## TaTiS2Se2, 2D sheet
DFT-LDA results
remark: doubtful
net moment: 0.0 μB/atom

## MnRuCo3Ni3 (Amm2)
r2SCAN meta-GGA results
net moment: 1.5 μB/atom

## Y2CoCrO6 (R-3)
BEEF-vdW results
net moment: 0.3 μB/atom

## VAgCd2 (P4/mmm), at the lattice parameters of VCuCd2
r2SCAN meta-GGA results
net moment: 0.0 μB/atom

## RhCo2Ir2Al5 (P4/mmm)
r2SCAN meta-GGA results
net moment: 0.1 μB/atom

## MnCdAl2 (I4/mmm)
HSE12s results
remark: not the ground state
net moment: 1.0 μB/atom

## MnPtZn2 (I4/mmm), at p = 3 GPa
r2SCAN+rVV10 results
net moment: 1.0 μB/atom

## M-GdNbO4, uniaxial strain ∥ [010]: -1%
PBE0 results
net moment: 1.2 μB/atom

## NiC2N2SeS (Cm), spins parallel
LDA+U results
net moment: 0.3 μB/atom

## Mn7Pd9 (I4/mmm)
HSE06 hybrid DFT results
net moment: 0.3 μB/atom

## HoTeH (P-6m2)
DFT (PBEsol) results
remark: not the ground state
net moment: 1.3 μB/atom

## Y6RuO12 (R-3)
LAK results
net moment: 0.1 μB/atom

## V2CrRh5 (Cm)
DFT (PBEsol) results
net moment: 0.0 μB/atom

## FePtNi14 (Amm2), (100) in-plane biaxial strain of -1.5%
HISS results
net moment: 0.9 μB/atom

## RuCo2PdNi4 (Pmmm)
DFT (PBEsol) results
net moment: 0.7 μB/atom

## PuGaSn (P6/mmm)
DFT (PBEsol) results
net moment: 1.9 μB/atom

## BaVAs2O8 (C2/m), (001) in-plane biaxial strain of +0.5%
r2SCAN meta-GGA results
net moment: 0.1 μB/atom

## Co5Ni3 (Cmmm)
DFT-LDA results
net moment: 1.2 μB/atom

## Mn3Pd4In (I4/mmm), at p = 4 GPa
DFT (PBEsol) results
remark: not the ground state
net moment: 1.6 μB/atom

## Co4NiVS8 (R3m), (0001) in-plane biaxial strain of +1%
r2SCAN+rVV10 results
net moment: 0.2 μB/atom

## antiperovskite Co4N
vdW-DF2 results
net moment: 1.3 μB/atom

## SbNiCl6 (R-3), at p = 3 GPa
DFT (PBEsol) results
net moment: 0.1 μB/atom

## Hf4CrC2Te (P-6m2)
DFT (PBEsol) results
net moment: 0.3 μB/atom

## CuAu-type NiPt, (100) in-plane biaxial strain of +2.4%
WC results
net moment: 0.5 μB/atom
observed: unstrained NiPt (disordered, Fm-3m): saturation moment per atom = 0.25 μB (disordered, vibrating sample magnetometer)

## FeCu2Zn (P4/mmm)
r2SCAN meta-GGA results
remark: doubtful: the run may have ended in a false, metastable or unconverged electronic or spin state
net moment: 0.0 μB/atom

## Na2FeBr4 (Cmmm), spin-parallel state
DFT (PBEsol) results
net moment: 0.6 μB/atom

## Mn2Au3 (I4/mmm), (001) in-plane biaxial strain of +2%
rSCAN results
net moment: 1.7 μB/atom

## Mn3Co4Al (Cmmm), (001) in-plane biaxial strain of +2.25%
DFT (PBEsol) results
net moment: 1.5 μB/atom

## Mn2RuGa3 (P4/mmm)
LDA (VWN) results
net moment: 0.0 μB/atom

## Zr2VMnGe2 (P-4m2)
r2SCAN meta-GGA results
remark: doubtful
net moment: 0.2 μB/atom

## SrGd2NiO5 (Immm)
DFT (PBEsol) results
net moment: 1.7 μB/atom

## LuCr2AlO6 (R3)
WC results
net moment: 0.6 μB/atom